First-principles data

1. BaSr3Mn4O12 in P-6m2: GGA-PBE (remark: not the ground state) density 5.451 g/cm³, mean distance to the nearest neighbour 2.086 Å, lattice constant a 5.558 Å, lattice constant c 9.244 Å, mean distance from Sr to its 12 nearest neighbours 2.820 Å, mean distance from Ba to its 12 nearest neighbours 2.824 Å
2. Pd4TeS7 in R3: GGA-PBE density 5.769 g/cm³, mean distance to the nearest neighbour 2.255 Å, lattice constant a 8.587 Å, lattice constant c 10.52 Å, mean distance from Te to its 4 nearest neighbours 2.575 Å, mean distance from S to its 4 nearest neighbours 2.450 Å
3. YSc2AlN4 in P1: GGA-PBEsol density 4.715 g/cm³, mean distance to the nearest neighbour 2.120 Å, lattice constant a 5.521 Å, lattice constant b 6.375 Å, lattice constant c 6.407 Å, mean distance from Sc to its 6 nearest neighbours 2.253 Å
4. Mg₃ZnSn₂Si₂O₁₂ in R3: GGA-PBEsol density 5.139 g/cm³, mean distance to the nearest neighbour 1.882 Å, lattice constant a 5.056 Å, lattice constant c 27.32 Å, mean distance from Zn to its 3 nearest neighbours 1.988 Å, mean distance from Mg to its 3 nearest neighbours 2.044 Å
5. HfZr3Se8 in C222: r²SCAN density 5.588 g/cm³, mean distance to the nearest neighbour 2.653 Å, lattice constant a 7.527 Å, lattice constant b 11.37 Å, lattice constant c 7.527 Å, mean distance from Se to its 3 nearest neighbours 2.664 Å
6. KLiAg6Se4 in Cm: GGA-PBEsol density 6.221 g/cm³, mean distance to the nearest neighbour 2.677 Å, lattice constant a 16.27 Å, lattice constant b 4.195 Å, lattice constant c 8.926 Å, β of the conventional cell 117.8 °
7. AlInSc3N5 in Imm2: GGA-PBEsol density 5.255 g/cm³, mean distance to the nearest neighbour 2.164 Å, lattice constant a 3.139 Å, lattice constant b 4.475 Å, lattice constant c 15.60 Å, mean distance from Al to its 6 nearest neighbours 2.159 Å
8. MnFeNiPt₅ in Immm: GGA-PBEsol density 17.07 g/cm³, mean distance to the nearest neighbour 2.694 Å, lattice constant a 5.425 Å, lattice constant b 5.426 Å, lattice constant c 7.568 Å, mean distance from Ni to its 12 nearest neighbours 2.701 Å